We ran DFT (LDA) on a hcp Hf(0001) slab (15.0 Å thin film) and found that its specific surface energy is 2.0 J m-2. We ran DFT (r2SCAN) on the (110) surface of Sc4TiIn5 [P4/mmm] (6.6 Å film) and found that its specific surface energy is 1.1 J m-2. When a ScTaCo2Bi2(100) slab [Pmn21] (8.6 Å thin film) is calculated with HSE03+SOC, the calculated Eg (direct) is 0.456 eV. When a Ba2In2O5(001) slab [C2/m] (5.9 Å thin film) is calculated with hybrid DFT (HSE06), the electron affinity (EA) is 3.3 eV. When Ga substituting for Al (site 2 of 4) in ScHf3Al8 [Cm] (1 out of 24) is calculated with optB88-vdW (remark: doubtful: it includes the strain energy of another functional's geometry), the ΔE_sub is 0.2 eV. When a neutral Zn vacancy in Sr2RhZn [R3m] (28-atom cell, μi = μi(pure element)) is calculated with r²SCAN+SOC, the defect formation energy is 1.5 eV. When Sc4Se3STe2 [Cm] is calculated with r²SCAN+rVV10 (remark: doubtful), the electron effective mass is 0.49 m₀. When neutral H at an interstitial site in YAgPd6O8 [Pm-3] (periodic cell with 32 atoms) is calculated with r²SCAN+D3(BJ), the calculated gap between the highest occupied and lowest unoccupied levels is 0.000 eV. We ran DFT (r2SCAN) on a Cu2CdSiS2Te2(110) slab [Fmm2] (14.4 Å thin film) and found that its calculated Eg (direct) is 1.049 eV. When a Ni4Au2Sn7(100) slab [C2/m] (19.7 Å thin film) is calculated with r²SCAN+rVV10, the calculated bandgap energy is 0.0 eV. When KPbBr3 [Cmcm] is calculated with r²SCAN+D3(BJ) (remark: doubtful: the result may have an error that comes from the set-up or the analysis), the electron effective mass is 0.54 m₀. When Ba3NbSn2O9 [P-3m1] is calculated with hybrid DFT (HSE06) (remark: doubtful: it includes the strain energy of another functional's geometry), the enthalpy of formation is -2.5 eV/atom.